DFT results

Within ωB97X-D3(BJ), gaseous FeCpMe(CO)2⁻ (doublet, anion of: dicarbonyl(cyclopentadienyl)(methyl)iron) is found to have a net Hirshfeld charge on the Fe atom of 0.01 e, a Hirshfeld charge of the cyclopentadienyl ligand of -0.36 e, a Hirshfeld fragment charge of the CH3 ligand of -0.26 e, a lowest net charge of one carbonyl ligand from Hirshfeld population analysis of -0.21 e, a most positive stockholder (Hirshfeld) charge on a single carbon monoxide ligand of -0.18 e and a net Hirshfeld spin population at the Fe site of 0.83.